r²SCAN run on Ba2CoNpO6 in Fm-3m, No. 225 finished: calculated density = 7.69 g cm⁻³, energy relative to the most stable decomposition products = -27 meV atom⁻¹, E_coh per atom = 5.89 eV/atom
r2SCAN+rVV10 run on SbAs2Te3I3 in C2/m finished: calculated density = 5.76 g cm⁻³, energy relative to the most stable decomposition products = 6 meV atom⁻¹, E_coh per atom = 2.48 eV/atom
GGA-PBE run on Cs2CrSnCl6 in Fm-3m finished: calculated density = 3.54 g cm⁻³, energy relative to the most stable decomposition products = 52 meV atom⁻¹, E_coh per atom = 3.19 eV/atom, total density of states (TDOS) at EF = 0.25 per eV per atom
r²SCAN run on NaSr2LaTe4 in Pm, No. 6 finished: average volume per atom = 36.6 Å^3/atom
GGA-PBE run on AlTaO4 in I41/amd, No. 141 finished: total magnetic moment per atom = 0.00 μB per atom
r2SCAN+rVV10 run on CsTaSe6 in C2 finished: E_f = -0.68 eV/atom
r2SCAN+rVV10 run on LiFeI4 in P-42c, No. 112 finished: maximal altermagnetic spin-splitting energy = 0.24 eV, average altermagnetic spin splitting = 0.055 eV, E(lowest non-altermagnetic order) − E(lowest altermagnetic order) = 2.3 meV per magnetic atom
r²SCAN run on chalcopyrite MnGeP2 finished: largest local moment = 3.91 μB, volume magnetization μ0M = 0.00 T, energy change from FM to the most stable non-FM ordering = -198 meV per magnetic atom
r²SCAN run on KZnP in P-6m2, No. 187 finished: calculated density = 3.09 g cm⁻³, energy relative to the most stable decomposition products = 7 meV atom⁻¹, E_coh per atom = 2.49 eV/atom
r²SCAN run on LuZn2 in Imma, No. 74 finished: total magnetic moment per atom = 0.00 μB per atom
HSE run on Li2BaHfGe2O8 in P-3, No. 147 finished: average volume per atom = 12.4 Å^3/atom
PBEsol+DMFT at 600 K, paramagnetic run on NaMnF4 in C2/m, No. 12, double counting: following, kelvin: 600 finished: gap in the paramagnetic DMFT spectral function = 3.2 eV, largest dynamically screened local magnetic moment along a single axis in the paramagnetic phase (DMFT) = 3.9 μB, highest DMFT-calculated instantaneous local moment along the quantization axis = 3.98 μB
r²SCAN run on BaAlF5 in Cmcm, No. 63 finished: calculated density = 4.21 g cm⁻³, energy relative to the most stable decomposition products = 23 meV atom⁻¹, E_coh per atom = 5.48 eV/atom [measured: BaAlF5 (α, orthorhombic, P212121): density = 4.53 g/cm³ (powder)]
HSE run on CsYW2O8 in P4/nnc finished: average volume per atom = 16.2 Å^3/atom
r2SCAN+rVV10 run on Cu(IO3)2 in P21/m, No. 11 finished: average volume per atom = 14.1 Å^3/atom
DD-RSH-CAM with spin-orbit coupling run on CsBa2Br5 in I4/mcm, No. 140 finished: theoretical band gap = 6.71 eV